Relaxed structures from a DFT study of these cases:
- an O vacancy with added Cl near the interface of amorphous Al2O3 on amorphous SiO2
- an O vacancy near the interface of amorphous Al2O3 on amorphous SiO2

They can include metastable forms and reference structures, such as a clean host or a free molecule. Learned potentials proposed many of the starting structures, and made any amorphous part.

A periodic cell (Al52ClO147Si35, charge +2, net moment 1 μB), relaxed in r2SCAN:
235
Lattice="11 0 0 0 11 0 0 0 24.3453" pbc="T T T"
Al 2.417 8.395 0.041
Al 5.352 1.024 0.134
Al 2.505 2.929 0.151
O 2.893 6.357 0.206
Si 7.118 7.428 0.226
O 1.055 1.963 0.362
Si 8.894 5.17 0.397
O 4.215 8.713 0.365
O 4.082 2.192 0.519
Al 6.003 4.832 0.58
O 2.393 10.29 0.584
Al 0.9 0.221 0.734
Al 10.53 2.827 0.817
O 7.656 4.362 1.142
O 9.445 1.565 1.167
O 6.073 6.558 1.179
Al 9.837 7.794 1.201
O 8.082 8.333 1.22
O 9.551 6.065 1.625
Al 3.85 10.023 1.603
O 5.138 0.221 1.743
O 1.873 7.999 1.694
O 2.634 3.722 1.791
Al 2.4 6.322 1.936
O 5.44 4.143 2.09
Al 4.177 2.975 2.187
O 10.92 3.559 2.388
O 0.629 10.888 2.484
Al 8.506 1.282 2.551
O 10.517 8.56 2.566
Al 7.397 9.117 2.794
Al 1.269 9.213 2.848
O 7.495 10.859 2.767
O 1.176 5.546 2.94
Al 5.448 6.796 2.916
O 5.789 8.49 2.942
Al 7.124 4.131 2.99
Al 10.334 5.176 2.957
O 7.103 2.3 3.11
Al 1.519 3.699 3.225
O 3.702 6.438 3.193
O 3.062 9.901 3.166
Al 5.932 0.89 3.257
O 4.428 2.027 3.645
O 8.766 4.442 3.67
Al 0.329 0.888 3.898
O 9.606 1.373 3.947
O 1.653 2.025 3.932
O 6.388 5.635 3.956
O 8.375 8.383 4.041
O 10.17 6.295 4.312
Al 10.191 8.041 4.29
O 2.769 4.096 4.472
O 0.969 8.578 4.488
Al 3.868 10.311 4.664
O 5.552 10.853 4.666
Al 3.08 5.777 4.792
Al 3.184 2.36 5.013
Al 9.388 2.385 5.381
O 10.818 3.4 5.35
Al 9.179 5.183 5.35
O 0.258 10.925 5.436
O 3.015 0.56 5.601
O 3.572 8.812 5.573
Al 6.259 5.956 5.785
Al 7.893 8.265 5.755
O 4.423 5.759 5.884
Al 1.879 8.367 5.933
O 8.367 3.675 6.042
O 8.085 6.426 6.07
O 2.003 6.621 6.073
O 6.143 7.75 6.112
O 9.821 8.401 6.127
O 7.974 10.083 6.069
Al 6.496 0.06 6.209
Al 9.701 10.456 6.397
Al 1.603 0.186 6.567
O 6.557 1.7 6.584
O 9.509 1.268 6.718
O 3.564 2.961 6.736
O 10.363 5.494 6.73
Al 4.753 8.532 6.831
Al 10.993 3.906 7.001
O 6.117 4.627 7.054
Al 7.119 3.186 7.155
O 5.596 10.009 7.237
Al 4.345 4.561 7.3
O 1.724 9.553 7.312
Al 9.721 6.941 7.498
O 1.571 4.227 7.62
O 1.266 1.476 7.704
Al 1.762 5.985 7.739
O 10.118 10.49 8.143
Al 10.5 1.317 8.327
Al 2.506 2.796 8.273
O 0.416 7.186 8.303
O 10.158 3.12 8.368
O 3.431 5.829 8.405
O 8.731 8.135 8.492
O 4.026 8.693 8.471
O 8.759 5.72 8.774
O 7.41 3.289 8.945
Al 2.494 9.396 8.942
O 4.328 3.654 9.035
Al 5.702 9.595 8.977
Al 8.888 9.749 9.154
Al 9.014 4.056 9.347
O 7.29 10.419 9.28
Al 7.765 7.007 9.45
O 6.231 7.926 9.648
O 5.029 0.07 9.74
Al 5.934 3.626 9.87
O 2.436 10.817 9.945
O 1.986 2.661 10.013
Cl 1.142 5.333 10.125
Al 3.915 5.255 10.109
Al 0.379 7.39 10.065
O 10.819 1.016 10.169
O 1.892 8.247 10.241
O 5.719 5.284 10.417
Al 6.639 0.621 10.532
Al 1.566 1.124 10.799
O 9.51 9.859 10.753
O 8.265 1.21 10.895
O 9.678 4.064 10.933
O 5.941 2.4 11.146
O 3.982 6.817 11.054
Si 9.614 0.395 11.181
O 7.757 6.735 11.186
Al 5.865 6.989 11.245
O 10.211 7.423 11.238
Al 4.032 10.766 11.153
Al 1.602 3.658 11.562
Si 2.896 7.912 11.579
O 3.354 4.197 11.687
O 3.654 9.246 11.876
O 5.792 10.89 11.973
O 3.079 0.937 12.063
Si 8.999 7.087 12.219
O 0.903 2.156 12.261
O 7.557 4.021 12.362
Si 9.151 4.26 12.436
O 10.068 0.538 12.724
Si 6.447 2.936 12.661
O 1.927 7.257 12.667
O 0.998 4.726 12.812
O 5.957 7.757 12.815
O 9.336 5.742 13.043
O 8.515 8.243 13.218
Si 3.735 4.07 13.323
Si 10.688 1.888 13.373
O 9.716 3.144 13.43
O 5.311 3.819 13.399
Si 6.068 0.238 13.539
O 6.888 1.651 13.534
Si 1.662 5.937 13.615
Si 3.206 1.126 13.697
O 3.04 2.728 13.937
Si 7.011 8.397 13.852
O 3.155 5.38 14.073
O 4.632 0.571 14.198
O 6.813 9.993 14.189
O 2.106 0.225 14.438
O 0.707 6.439 14.789
O 0.05 1.627 14.908
O 6.984 7.681 15.291
Si 1.055 0.589 15.622
Si 10.984 6.511 16.22
O 0.31 10.299 16.185
O 9.807 5.412 16.431
O 10.313 7.966 16.466
O 1.842 1.315 16.802
Si 6.855 7.818 16.887
O 1.139 6.277 17.313
O 5.394 7.264 17.286
Si 10.682 9.305 17.289
O 7.088 9.393 17.33
O 8.139 1.169 17.607
O 7.803 6.706 17.579
O 1.718 3.741 17.662
Si 8.842 5.489 17.743
O 8.184 3.992 17.935
O 3.183 8.291 17.934
Si 1.88 2.216 18.119
O 9.445 9.98 18.054
Si 7.957 10.573 18.089
Si 1.868 5.223 18.273
O 3.424 5.668 18.316
Si 4.209 7.094 18.329
O 0.686 8.943 18.488
Si 8 2.507 18.581
O 3.304 1.991 18.859
O 9.752 6.011 18.989
Si 2.19 8.976 19.002
O 0.744 1.717 19.194
O 6.518 2.275 19.235
O 2.618 10.497 19.232
O 7.291 10.759 19.572
O 1.125 5.198 19.725
O 9.049 2.437 19.847
Si 3.329 0.761 19.914
O 4.716 7.278 19.873
O 4.83 0.378 20.24
Si 6.328 0.938 20.155
Si 10.684 5.716 20.276
O 2.323 8.116 20.369
Si 0.801 1.39 20.793
O 9.745 4.697 21.107
Si 3.658 7.532 21.077
O 2.375 1.186 21.185
Si 9.582 3.125 21.223
O 10.926 0.124 21.282
O 10.992 6.843 21.361
O 0.078 2.596 21.591
O 6.622 1.357 21.665
O 3.364 6.205 21.933
O 4.268 8.654 22.068
O 9.928 8.982 22.109
O 8.578 2.821 22.45
Si 10.089 10.525 22.546
Si 0.023 7.869 22.585
O 8.647 0.208 22.753
Si 7.705 1.512 22.833
O 1.52 8.351 22.934
O 2.472 4.088 23.263
Si 3.429 5.371 23.305
Si 5.057 9.169 23.343
O 5.134 10.741 23.376
O 6.466 8.373 23.478
O 4.956 4.906 23.606
O 7.989 6.235 23.865
O 10.454 7.375 24.017
O 10.828 10.521 23.963
O 6.886 1.751 24.201
O 10.011 4.194 24.207

A periodic cell (Al52ClO147Si35, charge +3), relaxed in r2SCAN:
235
Lattice="11 0 0 0 11 0 0 0 24.3453" pbc="T T T"
Al 2.422 8.387 0.04
Al 5.353 1.02 0.133
Al 2.508 2.927 0.149
O 2.888 6.36 0.202
Si 7.119 7.425 0.222
O 1.057 1.959 0.359
Si 8.891 5.163 0.396
O 4.219 8.713 0.361
O 4.086 2.192 0.516
Al 6 4.83 0.581
O 2.393 10.284 0.579
Al 0.905 0.217 0.731
Al 10.536 2.825 0.814
O 7.653 4.358 1.142
O 9.446 1.564 1.163
O 6.075 6.556 1.177
Al 9.836 7.787 1.202
O 8.084 8.329 1.217
O 9.552 6.058 1.623
Al 3.85 10.018 1.602
O 5.136 0.218 1.739
O 1.879 7.998 1.695
O 2.635 3.718 1.791
Al 2.401 6.32 1.937
O 5.44 4.144 2.093
Al 4.179 2.973 2.185
O 10.919 3.558 2.385
Al 8.504 1.277 2.549
O 0.628 10.886 2.48
O 10.52 8.556 2.563
Al 7.397 9.113 2.79
Al 1.27 9.211 2.846
O 7.494 10.855 2.762
O 1.175 5.542 2.94
Al 5.449 6.794 2.914
O 5.789 8.488 2.941
Al 7.123 4.127 2.99
Al 10.332 5.175 2.958
O 7.102 2.296 3.108
Al 1.521 3.697 3.224
O 3.703 6.433 3.194
O 3.061 9.902 3.165
Al 5.932 0.886 3.252
O 4.427 2.024 3.643
O 8.766 4.435 3.675
Al 0.329 0.882 3.896
O 9.606 1.369 3.942
O 1.65 2.023 3.932
O 6.388 5.634 3.961
O 8.376 8.383 4.04
O 10.168 6.294 4.313
Al 10.192 8.041 4.287
O 2.769 4.092 4.476
O 0.967 8.58 4.487
Al 3.868 10.311 4.661
O 5.552 10.852 4.664
Al 3.082 5.775 4.793
Al 3.185 2.356 5.007
Al 9.171 5.189 5.347
Al 9.388 2.38 5.375
O 10.829 3.382 5.351
O 0.258 10.924 5.438
O 3.018 0.561 5.602
O 3.571 8.813 5.572
Al 6.255 5.96 5.787
Al 7.892 8.267 5.752
O 4.418 5.764 5.898
Al 1.88 8.365 5.93
O 8.38 3.674 6.048
O 8.086 6.429 6.079
O 2.002 6.618 6.071
O 6.143 7.753 6.11
O 9.823 8.402 6.128
O 7.975 10.082 6.071
Al 6.497 0.056 6.202
Al 9.704 10.445 6.398
Al 1.606 0.183 6.566
O 6.565 1.701 6.574
O 9.511 1.262 6.715
O 3.563 2.962 6.74
O 10.365 5.487 6.727
Al 4.754 8.537 6.827
Al 10.991 3.897 7.001
O 6.118 4.627 7.051
Al 7.12 3.19 7.15
O 5.594 10.016 7.237
Al 4.346 4.564 7.309
O 1.723 9.55 7.312
Al 9.719 6.941 7.49
O 1.572 4.221 7.622
O 1.268 1.47 7.708
Al 1.755 5.984 7.733
O 10.112 10.488 8.15
Al 10.501 1.31 8.329
Al 2.504 2.788 8.277
O 0.417 7.183 8.298
O 10.161 3.112 8.372
O 3.411 5.823 8.427
O 8.733 8.132 8.494
O 4.03 8.692 8.47
O 8.762 5.716 8.774
O 7.41 3.282 8.937
Al 2.497 9.391 8.94
O 4.342 3.658 9.038
Al 5.696 9.601 8.976
Al 8.878 9.747 9.154
Al 9.01 4.05 9.339
O 7.285 10.423 9.284
Al 7.76 7.003 9.441
O 6.231 7.93 9.648
O 5.026 0.079 9.742
Al 5.946 3.629 9.871
O 1.996 2.654 10.015
O 2.435 10.807 9.95
Cl 1.054 5.295 10.119
Al 3.932 5.254 10.116
Al 0.388 7.38 10.058
O 10.823 1.004 10.174
O 1.903 8.229 10.233
O 5.738 5.291 10.415
Al 6.632 0.628 10.536
Al 1.571 1.117 10.804
O 9.466 9.869 10.771
O 8.266 1.219 10.879
O 9.633 4.037 10.938
O 3.991 6.813 11.062
Si 9.613 0.408 11.188
O 5.962 2.418 11.159
O 7.772 6.755 11.182
Al 5.872 6.997 11.246
O 10.226 7.482 11.241
Al 4.031 10.765 11.155
Al 1.615 3.653 11.558
Si 2.902 7.909 11.577
O 3.357 4.209 11.684
O 3.661 9.243 11.876
O 5.792 10.899 11.977
O 3.077 0.937 12.063
Si 9.011 7.113 12.211
O 0.9 2.161 12.259
O 7.549 4.057 12.428
Si 9.147 4.266 12.447
O 10.054 0.556 12.73
Si 6.449 2.949 12.681
O 1.924 7.259 12.661
O 1.004 4.732 12.804
O 5.965 7.763 12.816
O 9.381 5.762 13.012
O 8.522 8.246 13.233
Si 3.729 4.074 13.326
Si 10.691 1.9 13.38
O 9.729 3.165 13.445
O 5.299 3.815 13.415
Si 6.07 0.248 13.543
O 6.898 1.656 13.538
Si 1.663 5.947 13.616
Si 3.204 1.131 13.697
O 3.022 2.733 13.928
Si 7.013 8.407 13.856
O 3.149 5.384 14.077
O 4.634 0.59 14.2
O 6.811 10 14.194
O 2.108 0.223 14.436
O 0.698 6.442 14.784
O 0.058 1.633 14.912
O 6.983 7.685 15.293
Si 1.06 0.588 15.62
Si 10.981 6.512 16.217
O 0.308 10.3 16.179
O 9.799 5.418 16.429
O 10.312 7.968 16.468
O 1.849 1.304 16.806
Si 6.854 7.824 16.888
O 1.137 6.272 17.307
O 5.388 7.28 17.287
Si 10.683 9.309 17.285
O 7.09 9.396 17.333
O 8.134 1.173 17.608
O 7.796 6.707 17.582
O 1.714 3.733 17.658
Si 8.839 5.491 17.743
O 8.181 3.996 17.938
O 3.167 8.274 17.934
O 9.442 9.982 18.049
Si 1.882 2.211 18.118
Si 7.957 10.578 18.092
Si 1.868 5.216 18.265
O 3.426 5.657 18.305
Si 4.205 7.083 18.33
O 0.683 8.951 18.489
Si 8 2.511 18.581
O 3.305 1.992 18.864
O 9.749 6.015 18.988
Si 2.187 8.976 19.006
O 0.745 1.712 19.194
O 6.519 2.276 19.239
O 2.633 10.492 19.225
O 7.293 10.761 19.575
O 1.127 5.2 19.717
O 9.049 2.437 19.845
Si 3.331 0.761 19.917
O 4.71 7.272 19.872
O 4.832 0.377 20.247
Si 6.327 0.936 20.158
Si 10.689 5.719 20.272
O 2.32 8.116 20.373
Si 0.799 1.384 20.792
O 9.748 4.697 21.097
Si 3.658 7.53 21.081
O 2.372 1.175 21.186
Si 9.585 3.125 21.221
O 10.92 0.119 21.274
O 10.997 6.838 21.363
O 0.077 2.591 21.591
O 6.623 1.371 21.664
O 3.357 6.205 21.933
O 4.267 8.655 22.066
O 9.922 8.976 22.11
O 8.573 2.825 22.443
Si 10.085 10.52 22.537
Si 0.018 7.868 22.585
O 8.645 0.209 22.746
Si 7.707 1.514 22.838
O 1.515 8.365 22.93
O 2.467 4.088 23.264
Si 3.425 5.369 23.305
Si 5.062 9.168 23.34
O 5.148 10.74 23.368
O 6.469 8.368 23.472
O 4.951 4.904 23.607
O 7.995 6.233 23.862
O 10.47 7.371 24.021
O 10.823 10.527 23.958
O 6.889 1.75 24.205
O 10.004 4.185 24.199

A periodic cell (Al52ClO147Si35, net moment 1 μB), relaxed in r2SCAN:
235
Lattice="11 0 0 0 11 0 0 0 24.3453" pbc="T T T"
Al 2.395 8.436 0.039
Al 5.362 1 0.131
Al 2.522 2.904 0.121
O 2.871 6.35 0.182
Si 7.163 7.439 0.221
O 1.062 1.952 0.341
O 4.207 8.705 0.342
Si 8.924 5.175 0.401
O 4.105 2.181 0.504
Al 6.015 4.837 0.575
O 2.409 10.308 0.576
Al 0.897 0.214 0.74
Al 10.539 2.825 0.819
O 9.457 1.554 1.144
O 7.669 4.365 1.116
O 6.111 6.564 1.156
Al 9.878 7.777 1.239
O 8.123 8.341 1.218
O 9.555 6.055 1.647
Al 3.854 10 1.613
O 5.149 0.185 1.724
O 2.646 3.717 1.728
O 1.887 8.026 1.7
Al 2.397 6.338 1.911
O 5.452 4.15 2.078
Al 4.183 2.99 2.179
O 10.936 3.558 2.377
Al 8.511 1.301 2.531
O 0.633 10.877 2.487
O 10.542 8.546 2.61
Al 7.418 9.127 2.789
O 7.508 10.867 2.754
O 1.213 5.546 2.933
Al 5.471 6.802 2.888
O 5.804 8.499 2.899
Al 1.276 9.204 2.913
Al 7.15 4.132 2.987
Al 10.346 5.165 2.986
O 7.09 2.298 3.075
O 3.733 6.44 3.12
Al 5.934 0.877 3.237
Al 1.543 3.699 3.164
O 3.07 9.893 3.176
O 4.44 1.997 3.603
O 8.781 4.394 3.674
Al 0.318 0.915 3.875
O 9.604 1.415 3.928
O 1.662 2.026 3.883
O 6.406 5.654 3.931
O 8.372 8.407 4.05
O 2.87 4.053 4.342
O 10.16 6.302 4.308
Al 10.207 8.034 4.339
O 0.972 8.622 4.571
Al 3.081 5.744 4.692
Al 3.857 10.304 4.684
O 5.546 10.849 4.656
Al 3.192 2.357 4.967
Al 9.134 5.223 5.325
Al 9.42 2.443 5.363
O 10.885 3.389 5.39
O 0.227 10.991 5.424
O 3.015 0.59 5.579
O 3.562 8.821 5.602
O 4.417 5.732 5.808
Al 6.235 5.977 5.764
O 1.928 6.488 5.848
Al 7.865 8.292 5.758
O 8.351 3.69 6.024
O 8.037 6.452 6.049
Al 1.891 8.292 6.044
O 6.104 7.766 6.137
O 9.78 8.422 6.146
O 7.951 10.117 6.063
Al 6.468 0.079 6.207
Al 9.68 10.496 6.378
Al 1.587 0.253 6.538
O 6.493 1.719 6.596
O 9.465 1.31 6.705
O 3.522 2.999 6.701
O 10.27 5.51 6.722
Al 4.711 8.537 6.882
Al 0.029 3.999 7.007
O 6.112 4.638 7.04
Al 7.112 3.195 7.135
Al 4.343 4.572 7.247
O 5.583 10.024 7.241
O 1.695 9.68 7.312
Al 9.658 6.944 7.512
Al 1.889 6.177 7.65
O 1.244 1.553 7.679
O 1.589 4.367 7.661
O 10.077 10.535 8.128
Al 10.477 1.367 8.287
Al 2.478 2.873 8.251
O 10.163 3.173 8.36
O 3.551 5.854 8.355
O 0.264 7.163 8.367
O 8.642 8.158 8.473
O 4.052 8.768 8.556
O 8.672 5.737 8.777
O 7.398 3.284 8.94
Al 2.441 9.358 8.902
O 4.31 3.648 9.031
Al 5.678 9.642 8.989
Al 8.861 9.766 9.123
Al 8.996 4.087 9.323
O 7.273 10.453 9.289
Al 7.714 7.033 9.463
O 5.02 0.133 9.748
O 6.208 7.967 9.709
Al 5.915 3.626 9.856
O 1.976 2.675 10
O 2.414 10.79 9.952
O 10.801 1.037 10.147
Al 3.916 5.278 10.068
Al 0.344 7.385 10.086
Cl 1.296 5.389 10.17
O 1.854 8.254 10.276
O 5.716 5.286 10.421
Al 6.627 0.642 10.541
O 9.505 9.855 10.722
Al 1.555 1.129 10.755
O 8.259 1.21 10.927
O 9.673 4.118 10.915
O 3.972 6.816 11.063
Al 3.991 10.755 11.116
Si 9.614 0.389 11.159
O 5.936 2.408 11.151
O 7.753 6.75 11.204
Al 5.844 6.997 11.264
O 10.236 7.412 11.32
Al 1.616 3.665 11.552
Si 2.881 7.914 11.583
O 3.374 4.16 11.716
O 3.651 9.245 11.888
O 5.793 10.87 11.968
O 3.083 0.941 12.053
O 0.912 2.156 12.243
Si 8.989 7.077 12.246
O 7.553 4.008 12.366
Si 9.145 4.26 12.422
O 10.094 0.517 12.7
Si 6.443 2.926 12.664
O 1.958 7.256 12.716
O 1.004 4.713 12.828
O 5.945 7.727 12.857
O 9.306 5.727 13.074
O 8.506 8.234 13.249
Si 10.699 1.878 13.341
Si 3.739 4.039 13.339
O 9.714 3.124 13.393
O 5.317 3.796 13.435
Si 6.057 0.216 13.529
O 6.876 1.633 13.536
Si 1.677 5.92 13.629
Si 3.203 1.103 13.684
Si 7.002 8.382 13.878
O 3.045 2.697 13.965
O 3.161 5.346 14.1
O 4.622 0.539 14.198
O 6.798 9.979 14.206
O 2.095 0.198 14.419
O 0.722 6.408 14.813
O 0.054 1.629 14.883
O 6.992 7.672 15.321
Si 1.05 0.583 15.599
Si 0 6.494 16.241
O 0.28 10.312 16.174
O 9.814 5.406 16.462
O 10.342 7.956 16.471
O 1.853 1.303 16.774
Si 6.855 7.795 16.917
O 1.143 6.25 17.343
O 5.399 7.206 17.291
Si 10.685 9.305 17.288
O 7.069 9.374 17.364
O 8.153 1.153 17.619
O 7.819 6.7 17.613
O 1.681 3.704 17.686
Si 8.862 5.488 17.785
O 3.175 8.225 17.903
O 8.212 3.984 17.966
Si 1.867 2.173 18.115
O 9.436 9.949 18.056
Si 7.954 10.558 18.106
Si 1.856 5.184 18.303
O 3.42 5.61 18.329
Si 4.204 7.04 18.323
O 0.708 8.972 18.476
Si 8.02 2.492 18.603
O 3.295 1.974 18.856
O 9.776 6.019 19.021
Si 2.218 8.951 18.975
O 0.743 1.613 19.166
O 6.53 2.272 19.235
O 2.712 10.456 19.168
O 7.294 10.755 19.586
O 1.119 5.16 19.753
Si 3.344 0.732 19.901
O 9.065 2.397 19.865
O 4.714 7.248 19.861
Si 6.348 0.949 20.177
O 4.846 0.403 20.262
Si 10.682 5.684 20.324
O 2.336 8.107 20.351
Si 0.789 1.334 20.782
O 9.709 4.664 21.114
Si 3.664 7.522 21.073
O 2.364 1.104 21.162
Si 9.621 3.085 21.24
O 10.887 0.104 21.286
O 0.024 6.779 21.426
O 0.148 2.611 21.526
O 6.665 1.37 21.674
O 3.368 6.194 21.92
O 4.311 8.639 22.038
O 9.934 8.924 22.132
O 8.681 2.721 22.495
Si 0.049 7.848 22.623
Si 10.079 10.465 22.555
O 8.616 0.108 22.777
Si 7.742 1.457 22.86
O 1.552 8.372 22.902
O 2.507 4.061 23.226
Si 3.431 5.367 23.3
Si 5.067 9.16 23.336
O 5.139 10.733 23.351
O 6.485 8.38 23.484
O 4.967 4.926 23.6
O 8.047 6.258 23.856
O 10.845 10.5 23.959
O 10.558 7.359 24.083
O 6.901 1.716 24.21
O 10.038 4.204 24.205

A periodic cell (Al52ClO147Si35, net moment 1 μB), relaxed in r2SCAN:
235
Lattice="11 0 0 0 11 0 0 0 24.3453" pbc="T T T"
Al 2.402 8.415 0.035
Al 5.359 1.006 0.132
Al 2.517 2.92 0.144
O 2.889 6.346 0.199
Si 7.141 7.423 0.217
O 1.065 1.959 0.347
O 4.209 8.701 0.337
Si 8.915 5.164 0.402
O 4.098 2.184 0.507
Al 6.015 4.825 0.583
O 2.405 10.293 0.58
Al 0.902 0.22 0.729
Al 10.539 2.823 0.825
O 9.455 1.552 1.138
O 7.668 4.354 1.129
O 6.096 6.553 1.166
Al 9.859 7.77 1.208
O 8.107 8.332 1.201
O 9.547 6.051 1.644
Al 3.861 9.995 1.61
O 5.142 0.2 1.732
O 1.887 8.009 1.691
O 2.652 3.72 1.766
Al 2.402 6.326 1.932
O 5.453 4.138 2.087
Al 4.188 2.973 2.183
O 10.939 3.556 2.383
Al 8.518 1.285 2.526
O 0.633 10.887 2.477
O 10.526 8.556 2.566
O 7.505 10.858 2.743
Al 7.408 9.12 2.773
Al 5.463 6.803 2.906
O 5.788 8.505 2.881
Al 1.268 9.214 2.857
Al 7.147 4.124 2.997
Al 10.338 5.16 2.983
O 1.204 5.55 2.952
O 7.102 2.289 3.084
Al 5.941 0.88 3.244
Al 1.535 3.703 3.199
O 3.721 6.443 3.168
O 3.064 9.899 3.168
O 4.439 2.013 3.631
O 8.779 4.384 3.688
Al 0.335 0.904 3.887
O 9.612 1.381 3.925
O 1.674 2.022 3.898
O 6.402 5.645 3.942
O 8.37 8.39 4.027
O 10.161 6.297 4.309
Al 10.191 8.029 4.291
O 2.805 4.084 4.434
O 0.965 8.586 4.494
Al 3.865 10.316 4.668
O 5.554 10.848 4.658
Al 3.072 5.774 4.759
Al 3.189 2.362 4.997
Al 9.393 2.418 5.346
Al 9.155 5.207 5.335
O 10.859 3.372 5.36
O 0.259 10.944 5.427
O 3.019 0.575 5.598
O 3.562 8.822 5.578
Al 7.88 8.277 5.737
Al 6.246 5.965 5.771
O 4.416 5.748 5.86
Al 1.874 8.357 5.941
O 1.991 6.602 6.038
O 6.12 7.769 6.045
O 8.376 3.687 6.06
O 8.064 6.441 6.074
O 9.805 8.409 6.122
O 7.965 10.096 6.057
Al 6.485 0.065 6.209
Al 9.691 10.476 6.374
Al 1.603 0.199 6.562
O 6.531 1.704 6.598
O 9.494 1.287 6.691
O 3.547 2.976 6.73
O 10.336 5.495 6.724
Al 4.743 8.518 6.835
Al 10.983 3.921 6.996
O 6.113 4.631 7.049
Al 7.117 3.189 7.151
O 5.594 10.002 7.236
Al 4.341 4.567 7.284
O 1.708 9.569 7.309
Al 9.706 6.945 7.487
O 1.555 4.248 7.639
O 1.253 1.484 7.706
Al 1.771 6.008 7.723
O 10.09 10.51 8.13
Al 10.478 1.33 8.302
Al 2.489 2.807 8.264
O 0.403 7.189 8.293
O 10.153 3.129 8.374
O 3.44 5.837 8.397
O 8.718 8.136 8.496
O 4.021 8.711 8.491
O 8.754 5.725 8.786
Al 2.47 9.392 8.936
O 7.405 3.291 8.951
O 4.319 3.661 9.042
Al 5.682 9.602 8.979
Al 8.873 9.753 9.14
Al 9.01 4.065 9.344
O 7.277 10.425 9.286
Al 7.736 7.006 9.437
O 5.017 0.087 9.745
O 6.215 7.942 9.683
Al 5.925 3.626 9.867
O 1.97 2.669 10.012
Al 0.329 7.446 10.046
O 2.422 10.809 9.964
Al 3.908 5.263 10.099
Cl 1.155 5.372 10.148
O 10.799 1.022 10.166
O 1.876 8.248 10.261
O 5.711 5.279 10.443
Al 6.625 0.622 10.532
O 9.5 9.854 10.745
Al 1.548 1.129 10.786
O 8.248 1.202 10.93
O 9.659 4.066 10.944
O 3.972 6.816 11.067
Al 4.006 10.756 11.141
Si 9.605 0.389 11.177
O 5.931 2.403 11.155
O 7.767 6.749 11.186
Al 5.858 6.99 11.255
O 10.256 7.42 11.318
Al 1.582 3.674 11.546
Si 2.882 7.912 11.588
O 3.34 4.182 11.707
O 3.641 9.246 11.902
O 5.78 10.882 11.976
O 3.079 0.942 12.065
Si 8.999 7.083 12.232
O 0.898 2.164 12.259
O 7.54 4.014 12.395
Si 9.133 4.256 12.446
O 10.073 0.529 12.721
Si 6.428 2.926 12.669
O 1.948 7.258 12.71
O 0.986 4.722 12.825
O 5.952 7.73 12.843
O 9.307 5.734 13.066
O 8.51 8.237 13.238
Si 3.714 4.046 13.335
Si 10.686 1.886 13.363
O 9.706 3.135 13.434
O 5.291 3.797 13.422
Si 6.051 0.223 13.539
O 6.866 1.639 13.548
Si 1.659 5.928 13.626
Si 3.197 1.108 13.695
Si 7.006 8.384 13.867
O 3.028 2.703 13.966
O 3.141 5.351 14.101
O 4.616 0.545 14.21
O 6.796 9.98 14.2
O 2.09 0.199 14.427
O 0.703 6.423 14.807
O 0.049 1.626 14.902
O 6.992 7.674 15.312
Si 1.048 0.579 15.61
Si 10.985 6.497 16.236
O 0.286 10.303 16.185
O 9.802 5.406 16.452
O 10.324 7.957 16.478
O 1.854 1.299 16.783
Si 6.85 7.798 16.907
O 1.136 6.252 17.331
O 5.389 7.223 17.282
Si 10.678 9.301 17.296
O 7.07 9.377 17.354
O 8.144 1.155 17.616
O 7.804 6.696 17.605
O 1.695 3.709 17.672
Si 8.85 5.486 17.774
O 3.17 8.243 17.909
O 8.199 3.983 17.96
Si 1.871 2.181 18.115
O 9.433 9.956 18.061
Si 7.949 10.56 18.103
Si 1.854 5.19 18.291
O 3.415 5.625 18.322
Si 4.199 7.055 18.32
O 0.696 8.959 18.485
Si 8.01 2.493 18.6
O 3.297 1.975 18.857
O 9.767 6.018 19.007
Si 2.205 8.954 18.985
O 0.741 1.641 19.169
O 6.521 2.27 19.235
O 2.682 10.463 19.19
O 7.285 10.753 19.582
O 1.112 5.159 19.739
Si 3.335 0.738 19.908
O 9.057 2.403 19.861
O 4.712 7.252 19.859
Si 6.339 0.945 20.175
O 4.838 0.395 20.259
Si 10.676 5.687 20.308
O 2.331 8.099 20.354
Si 0.786 1.349 20.783
O 9.706 4.673 21.106
Si 3.664 7.523 21.073
O 2.362 1.128 21.167
Si 9.607 3.095 21.237
O 10.894 0.106 21.27
O 0.018 6.792 21.399
O 0.129 2.612 21.537
O 6.653 1.362 21.673
O 3.379 6.198 21.93
O 4.3 8.653 22.032
O 9.934 8.933 22.124
O 8.653 2.744 22.485
Si 10.084 10.475 22.542
Si 0.04 7.846 22.608
O 8.625 0.128 22.765
Si 7.734 1.466 22.854
O 1.544 8.356 22.907
O 2.502 4.071 23.244
Si 3.44 5.366 23.309
Si 5.064 9.159 23.33
O 5.145 10.73 23.36
O 6.473 8.359 23.469
O 4.973 4.913 23.602
O 8.024 6.237 23.858
O 10.853 10.511 23.944
O 10.532 7.338 24.056
O 6.897 1.722 24.207
O 10.034 4.197 24.208
